Compound; Space group; Case; Theory; Result
4H-silicon carbide; -; Pt on the Si site, 4H polytype, charge -1, spin 3/2, on the hexagonal site of Si, about C3v symmetry, nucleus: C with 3 Si at 1.84 Å and 1 Pt at 2.07 Å, 2.07 Å from the atom with the most spin, mean of 3 alike; PBEsol on HSE06 geometries; "A_iso(¹³C) 5.36 MHz; axial component b of the carbon-13 hyperfine tensor (A∥ = a + 2b) 5.94 MHz; spin density integrated over the atom's Voronoi cell 0.271 electrons"
C; Fd-3m; Os on C's site, charge +1, spin 1/2, about D2d symmetry, nucleus: C with 4 C at 1.54 to 1.56 Å, 2.97 Å from the atom with the most spin, mean of 8 alike; HSE; "A_iso(¹³C) -1.37 MHz; axial component b of the carbon-13 hyperfine tensor (A∥ = a + 2b) 0.63 MHz; spin density integrated over the atom's Voronoi cell -0.001 electrons; spin-up minus spin-down p occupation in the atom's PAW sphere -0.001 electrons"